DFT (PBEsol) predicts that gamma′-AlNi3 (Pm-3m) has an enthalpy of formation of -0.45 eV/atom. When it is measured, the formation enthalpy is -153.1 kJ/mol (cubic, 298 K).
DFT (PBE) predicts that DyY2Mn9Pt2 (C2/m) has an enthalpy of formation of -0.12 eV/atom.
DFT (PBEsol) gives chalcopyrite CdSnSb2 an enthalpy of formation of 0.01 eV/atom.
DFT (PBEsol) predicts that cubic BST50 (Fm-3m) has an enthalpy of formation of -3.23 eV/atom.
DFT (PBEsol) predicts that tetragonal Ti2VC3 (I4/mmm) has an enthalpy of formation of -0.78 eV/atom.
SevenNet-0 (machine-learned potential) gives hexagonal Zr10Al3Sn3 (P-62m) an enthalpy of formation of -0.48 eV/atom.
PET-OMat-S (machine-learned potential) gives rhombohedral In2ScAl2N5 (R3m) an enthalpy of formation of -0.79 eV/atom.
vdW-DF2 gives rhombohedral KNN (R3) (remark: doubtful: it includes the strain energy of another functional's geometry) an enthalpy of formation of -2.86 eV/atom.
PW91 gives BaPbO3 (Imma) (started as Imma) (remark: doubtful: it includes the strain energy of another functional's geometry) an enthalpy of formation of -1.72 eV/atom.
DFT (r2SCAN) predicts that hexagonal diiron silicide (P63/mmc) (remark: doubtful: it includes the strain energy of another functional's geometry) has an enthalpy of formation of -0.11 eV/atom. Measurements on Fe2Si (phase not stated) find a formation enthalpy of -77.9 kJ/mol, or -0.269 eV/atom.
DFT (r2SCAN) gives hexagonal Cd2Bi (P6/mmm) (remark: doubtful: it includes the strain energy of another functional's geometry) an enthalpy of formation of 0.17 eV/atom.
DFT (PBE) predicts that tetragonal VPd15Ga2Al2 (P4/mmm) has an enthalpy of formation of -0.49 eV/atom.
SevenNet-l3i5 (machine-learned potential) gives rhombohedral Pb3Si3N8 (R3) an enthalpy of formation of 0.23 eV/atom.
DFT (PBE) gives trigonal IrCo2Si6 (P-3m1) (remark: doubtful: it includes the strain energy of another functional's geometry) an enthalpy of formation of -0.44 eV/atom.
SevenNet-0+D3(BJ) (machine-learned potential) gives trigonal LaNdO3 (P3m1) an enthalpy of formation of -3.51 eV/atom.
PBE+U predicts that rhombohedral Ba3NiRhO6 (R-3c) has an enthalpy of formation of -2.26 eV/atom.
DFT (r2SCAN) gives HfTi3Si8 (Amm2) an enthalpy of formation of -0.54 eV/atom.
SCAN predicts that an isolated sheet of SnZnSSe (remark: doubtful: it includes the strain energy of another functional's geometry) has an enthalpy of formation of -0.38 eV/atom.
SevenNet-0 (machine-learned potential) predicts that tetragonal Be2SeS (P-4m2) has an enthalpy of formation of -0.93 eV/atom.
revTPSS predicts that PdPtSbBi (P3m1) (remark: doubtful: it includes the strain energy of another functional's geometry) has an enthalpy of formation of -0.32 eV/atom.
revPBE predicts that monoclinic CeBrCl2 (Pm) (remark: doubtful: it includes the strain energy of another functional's geometry) has an enthalpy of formation of -2.02 eV/atom.
PET-OMat-S (machine-learned potential) predicts that rock-salt zinc sulphide has an enthalpy of formation of -0.50 eV/atom. Measurements on ZnS (phase not stated) find a formation enthalpy of -205.6 kJ/mol (298 K).
DFT (PBE) gives trigonal Hf2SnO6 (P-3m1) (remark: doubtful: it includes the strain energy of another functional's geometry) an enthalpy of formation of -2.79 eV/atom.
DFT (r2SCAN) gives tetragonal Ba2TiZrO6 (P4/mmm) an enthalpy of formation of -3.54 eV/atom.
r²SCAN+rVV10 predicts that orthorhombic SrPbMn4O6 (Cmmm) (remark: doubtful: it includes the strain energy of another functional's geometry) has an enthalpy of formation of -1.92 eV/atom.
SevenNet-0 (machine-learned potential) gives tetragonal Co4NiAl5 (P4/m) an enthalpy of formation of -0.65 eV/atom.
DFT (PBEsol) predicts that trigonal Al3NPAs (P3m1) has an enthalpy of formation of -0.50 eV/atom.
DFT (PBE) gives Zr2TiVSi4 (Pmmm) an enthalpy of formation of -0.44 eV/atom.
DFT (LDA) predicts that cubic LiPbBi (F-43m) has an enthalpy of formation of -0.12 eV/atom.
DFT (PBEsol) gives Cr2AlNbS6 (R3) an enthalpy of formation of -0.88 eV/atom.
DFT (r2SCAN) gives Ge5SiN8 (Pm) (remark: doubtful: it includes the strain energy of another functional's geometry) an enthalpy of formation of -0.33 eV/atom.
DFT (r2SCAN) gives tetragonal MgZnS2 (P4/mmm) an enthalpy of formation of -1.17 eV/atom.